dangling bond of Si3≡C• type near the SiO2/4H-SiC(11-20) interface, 4H-SiC side, 0.9 Å from interface no. 2; hybrid DFT (HSE06) (remark: one site in one model; one charge is only metastable; this method failed its lab check); vertical +1 → 0 trap level referenced to the VBM of 4H-SiC 0.35 eV; relaxation energy after the vertical transition from charge +1 to 0 0.45 eV; mass-weighted structural difference between the equilibrium geometries in charge states +1 and 0 1.3 amu^½ Å